[r²SCAN on HSE06 geometries] 4H-SiC, ruthenium interstitial, 4H polytype, charge +1, spin 1/2, about Cs symmetry, nucleus: Ru with 6 Si at 2.14 to 2.63 Å and 6 C at 2.19 to 2.35 Å, part of the defect and with the most spin (remark: transition-metal guests' couplings missed their lab check; the orbital term is left out, and may be large): ¹⁰¹Ru isotropic hyperfine constant = 69.3 MHz, ¹⁰¹Ru anisotropic hyperfine constant b (A∥ = a + 2b) = -22.5 MHz